DFT results

Formula	Symmetry	System	Method	Remark	Substitution energy [eV]
ordered Ta$_{0.5}$Nb$_{2.5}$Ir	P$\bar{4}$m2	Hf$_\text{Nb}$ defect (site 2 of 2), 1 in 20	r2SCAN+SOC	doubtful: it includes the strain energy of another functional's geometry	-0.18